{"formula": "CuBTe2", "sg": "I-42d", "xc": "r2SCAN", "mean atomic volume [Å³/atom]": 21.9}
{"formula": "ordered W0.5Mo1.5N3", "sg": "P63/mcm, #193", "xc": "HSE06", "computed bandgap energy [eV]": 0.00}
{"formula": "(01-15) Sc4SiBiTe2 surface", "sg": "R-3m, #166", "xc": "r2SCAN", "surface energy γ [J/m^2]": 0.71}
{"formula": "Hf2ZrTiN4", "sg": "R-3m", "xc": "r2SCAN", "magnetic moment [μ_B/atom]": 0.00}
{"formula": "ordered Mg0.5Zn0.5F2", "sg": "Cmmm, #65", "case": "temperature: 300", "xc": "r2SCAN", "max. principal κL (300 K, BTE, r2SCAN) [W/(m·K)]": 14.37, "Tr(κL)/3 of the isotopically pure material at 300 K (BTE, r2SCAN functional) [W/(m·K)]": 10.86, "four-phonon contribution to the total scattering rate of heat-carrying phonons at 300 K (BTE, r2SCAN) [%]": 9.0, "Λ50 at 300 K (phonon BTE, r2SCAN) [nm]": 15.1, "r2SCAN-BTE κl ∥ a at 300 K [W/(m·K)]": 8.85, "κph(300 K) parallel to b from the Peierls–Boltzmann equation at the r²SCAN level [W/(m·K)]": 8.95}
{"formula": "LaMgAsO", "sg": "P4/nmm", "case": "temperature: 300", "xc": "Boltzmann equation in PET-MAD, on a structure that the potential relaxed and DFT didn't", "directionally averaged lattice contribution to the thermal conductivity at 300 K (MLFF + BTE) [W/(m·K)]": 9.36, "lattice thermal conductivity along the most conductive direction at 300 K from the Boltzmann transport equation with a machine-learned potential [W/(m·K)]": 12.32, "LTC in the most thermally resistive direction at 300 K from the phonon Boltzmann equation with MLIP force constants [W/(m·K)]": 3.45, "κL,max/κL,min at 300 K (MLIP, BTE)": 3.57, "MLIP-BTE average κ_lat at 300 K with no isotope scattering [W/(m·K)]": 9.62, "average phonon linewidth-to-frequency ratio at 300 K from the Boltzmann transport equation with a machine-learned interatomic potential [%]": 1.39}
{"formula": "Mg2CdAs2", "sg": "I41/acd", "xc": "r2SCAN", "mean atomic volume [Å³/atom]": 24.4}
{"formula": "Re8RuOs", "sg": "Amm2, #38", "xc": "LDA", "R(58.4 nm) from TDDFT [%]": 45.2, "R(30.4 nm) from TDDFT [%]": 0.21, "TDDFT absorption depth at 58.4 nm [nm]": 4.0, "TDDFT absorption depth at 30.4 nm [nm]": 30.6}